DFT results

| Formula | Space group | Case | Method | Bulk elastic modulus [GPa] |
|---|---|---|---|---|
| trigonal AlCsMo2O8 | P-3 | - | r²SCAN | 16 |
| YNiIn | P-62m | - | r²SCAN | 93 |
| Ir2Zn2In | I4/mmm | - | r²SCAN | 188 |
| orthorhombic Al4NiY | Cmcm | - | r²SCAN | 100 |
| CaUO4 | R-3m | - | r²SCAN | 154 |
| orthorhombic Ga3Pt4Rh | Pbam | - | GGA-PBE | 189 |
| tetragonal BMoRe | P4/mbm | - | GGA-PBE | 330 |
| orthorhombic Ir3La2OsSi4 | C222 | - | GGA-PBE | 149 |
| K3Mo10O30 | C2/m | - | r²SCAN+rVV10 | 59 |
| YAg3 | I4/mmm | - | r²SCAN | 84 |
| orthorhombic K2PtS2 | Immm | - | r²SCAN | 40 |
| orthorhombic IrLaZn2 | Cmcm | - | r²SCAN | 77 |
| CrB-type CaSi | - | - | r²SCAN | 57 |
| orthorhombic Be3Si3Ti3Zr | Amm2 | - | r²SCAN | 141 |
| hexagonal Ag3Ga | P6_3/mmc | - | r²SCAN | 99 |
| tetragonal AsHf2Si2Te | P4/nmm | NM calculation | r²SCAN | 105 |
| monoclinic Li2O4W | C2/c | - | r²SCAN | 18 |
| KNaTa2O6 | R-3 | - | r²SCAN | 86 |
| hexagonal AgMg2 | P-62m | - | GGA-PBE | 52 |
| orthorhombic Ag2O3 | Fdd2 | - | r²SCAN | 95 |
| tetragonal NiZnZr4 | I422 | - | r²SCAN | 114 |
| monoclinic BeF3Li | C2 | - | r²SCAN | 29 |
| Lu2NiSi3 | C2221 | - | r²SCAN | 119 |
| orthorhombic As6Re3Si | Fmm2 | - | r²SCAN+rVV10 | 186 |
| cubic CIr3Sc | Pm-3m | - | r²SCAN | 269 |
| Ba2CeO4 | Imma | - | r²SCAN | 75 |
| monoclinic O4ScTl5 | C2/c | - | r²SCAN+rVV10 | 26 |
| tetragonal BiCaCs | P4/nmm | - | r²SCAN+rVV10 | 18 |
| hexagonal Si5Yb3 | P-62m | - | r²SCAN | 48 |
| tetragonal ScSn4Tc | I4/mcm | - | r²SCAN | 95 |
| tetragonal CoLaSi | I4_1md | - | GGA-PBE | 96 |
| tetragonal Au2Si2Th | I4/mmm | - | r²SCAN | 137 |